First-principles data

isolated neutral Al–Xe atom pair, lowest-energy state found, with respect to the isolated atoms by scalar-relativistic PBE0 (remark: not checked against measurements) -> interaction energy (0.6 Å apart) 788.8 eV, interaction energy (0.7 Å apart) 485.8 eV, interaction energy (0.8 Å apart) 303.4 eV, interaction energy (0.9 Å apart) 197.1 eV, interaction energy (1 Å apart) 133.9 eV, interaction energy (1.1 Å apart) 94.24 eV
gaseous ZnF(NH2), name: amidofluorozinc by ωB97X-D3(BJ) -> Hirshfeld charge on the Zn atom 0.62 e, Hirshfeld charge on the F atom -0.38 e, Hirshfeld charge on the amido ligand -0.23 e
amorphous indium gallium zinc oxide with an atomic ratio of In:Ga:Zn = 2:1:2, In atom (bonded to 6 O; 3.49 Å from the defect) at an O vacancy holding one H (charge -1; as H on metal; the missing O was bonded to 1 In, 1 Ga and 2 Zn; nearest metals Ga at 1.5 Å, In at 1.9 Å, Zn at 2.2 Å, In at 3.0 Å and In at 3.6 Å) by LAK on r²SCAN geometries (remark: such values missed their lab check, which had only other elements; a learned potential made the glass; metals trap two of the electrons, and in HSE06 such forms are almost never as stable as charge +1) -> quadrupole coupling C_Q of ¹¹⁵In 242 MHz
amorphous indium gallium zinc oxide with an atomic ratio of In:Ga:Zn = 2:1:1, In atom (neighbours O at 2.10, 2.11, 2.16, 2.17 and 2.22 Å; nearest metal In at 3.15 Å; 2.14 Å from the defect) at an O vacancy (charge +2; the missing O was bonded to 4 In; nearest metals In at 2.1 Å, In at 2.5 Å, In at 2.6 Å, In at 2.7 Å and Zn at 3.6 Å) by r²SCAN (remark: such values missed their lab check, which had only other elements; a learned potential made the glass) -> quadrupole coupling C_Q of ¹¹⁵In 219 MHz, field-gradient asymmetry η 0.86
CH$_{3}$CH$_{2}$CH$_{2}$CH$_{3}$ on Ru(10-11) by detailed balance with unit sticking on optB88-vdW//rev-vdW-DF2 (remark: the same calculation in rev-vdW-DF2 missed its lab check on binding energies) -> log10 of the desorption rate constant in s⁻¹ (200 °C) 9.0, log10 of the desorption rate constant in s⁻¹ (300 °C) 10.1, log10 of the desorption rate constant in s⁻¹ (400 °C) 10.9
Ta-doped t-ZrO$_{2}$ (P42/nmc) with 12.5% of cation sites substituted and 3.12% of cation sites vacant for charge compensation, fully relaxed, single Zr$_{27}$Ta$_{4}$O$_{64}$ SQS by r²SCAN+rVV10 (remark: this method missed its lab check; the tetragonal cell is distorted, and is tetragonal only on average) -> mean static permittivity (at fixed strain) 44.5, lowest principal static permittivity (at fixed strain) 22.4, middle principal static permittivity (at fixed strain) 50.4, highest principal static permittivity (at fixed strain) 60.7
F_O substitutional defect in an Pt(111)/amorphous Al$_{2}$O$_{3}$/Pt(111) metal-insulator-metal stack, mixed Al/Pt site (2 Al, 1 Pt), 2.5 Å from the electrode's outermost plane at interface 1, 9.9×10¹³ cm⁻² by r²SCAN (remark: one site in one model; not checked against measurements) -> formation energy at the electrode's Fermi level (against F2 molecules and O2 molecules) -1.00 eV
antipolar orthorhombic (Pbca) HfO2 with Sn on 6.25% of the cation sites and uncompensated vacancies on 1.56% of the O sites, stress-free, one quasi-random Hf30Sn2O63 cell by HSE06 on r²SCAN+rVV10 geometries (remark: not checked against measurements) -> energy relative to the polar Pca21 phase -6.3 meV per formula unit
FeCl$_{2}$(10-14) surface, reaction Fe* + 2 Cl* + PMe3(g) → Fe vacancy + FeCl2(PMe3)(g) at a top Fe atom (originally bonded to 5 Cl), surface unit cell of 1.50 nm² by rev-vdW-DF2//r²SCAN+rVV10 (remark: not checked against measurements; includes a rearrangement of the surface; its electronic state is in doubt; the vacancy's form may be peculiar to r2SCAN+rVV10) -> overall reaction energy per atom removed 0.14 eV
the reaction CH2NH* → CHNH* + H* on Al-terminated θ-CuAl2(001) by harmonic transition-state theory on RPBE//rev-vdW-DF2 -> log10 of the forward rate constant in s⁻¹ (200 °C) 0.1, log10 of the forward rate constant in s⁻¹ (300 °C) 2.5, log10 of the forward rate constant in s⁻¹ (400 °C) 4.1, log10 of the backward rate constant in s⁻¹ (300 °C, per site at unit coverages) 7.7, log10 of the reaction probability per collision from the gas (300 °C) -0.1
a-InGaZnO$_{4}$ at a low density of 5.24 g/cm³, In atom (bonded to 5 O; to 6 O without the defect; 3.55 Å from the defect) at an O vacancy holding two H (charge 0; as two H on metals; the missing O was bonded to 2 Ga and 1 Zn; nearest metals Ga at 1.7 Å, Ga at 1.9 Å, Zn at 3.4 Å, In at 3.9 Å and Ga at 4.1 Å) by r²SCAN (remark: such values missed their lab check, which had only other elements; a learned potential made the glass; the sign means little, as η is near 1) -> quadrupole coupling C_Q of ¹¹⁵In -208 MHz, field-gradient asymmetry η 0.93
one Ar atom on free-standing graphene with a divacancy whose 4 rim atoms are replaced by N, at the top of the permeation barrier by r²SCAN+rVV10 -> harmonic wavenumber of the guest with the sheet held still (highest mode) 410 cm-1, harmonic wavenumber of the guest with the sheet held still (2nd highest mode) 281 cm-1, imaginary wavenumber along the path with the sheet held still 162 cm-1
Mo(cyclo[CCHCHCHCHCH]) adsorbed on Mo(111) by rev-vdW-DF2 -> net Bader charge on the adsorbate -1.03 e, work function change on adsorption (one adsorbate per 1.2 nm²) -0.30 eV, highest harmonic wavenumber of the adsorbate 3067 cm-1
bare TiN(100), N atom (bonded to 2 C, and to Ti of the surface) of intact adsorbed imidazole, coverage 0.86 per nm² by r²SCAN+rVV10 -> shortest bond length N-C 1.32 Å, longest bond length N-C 1.37 Å, bond length N-Ti (to the surface) 2.25 Å, height above the adsorbate-free surface's top heavy atom 2.2 Å
formation of [Cu(C$_{3}$H$_{4}$N$_{2}$)$_{2}$(H$_{2}$O)$_{3}$]²⁺ from [Cu(C$_{3}$H$_{4}$N$_{2}$)(H$_{2}$O)$_{4}$]²⁺ and C$_{3}$H$_{4}$N$_{2}$ in aqueous solution with release of H$_{2}$O, ligand, in any protonation state: imidazole by r²SCAN-D4/SMD//B3LYP-D4 with 12 explicit outer waters (remark: the same calculation in ωB97M-V/SMD missed its lab check; the method's mean absolute error on like measurements is 1.9 log units) -> log10 of the binding constant at 25 °C 4.8
Ti5Si3 (P63/mcm), Ti vacancy, site of multiplicity 4 and symmetry 3.2 by RPBE + dilute-defect thermodynamics with r²SCAN vibrations (remark: the same calculation in r2SCAN missed its lab check on diffusion in compounds) -> log10 of the equilibrium concentration per lattice site at 400 °C (stoichiometric crystal) -17.8, log10 of the equilibrium concentration per lattice site at 400 °C (0.2 at.% excess Si) -12.9, log10 of the equilibrium concentration per lattice site at 400 °C (0.2 at.% excess Ti) -20.9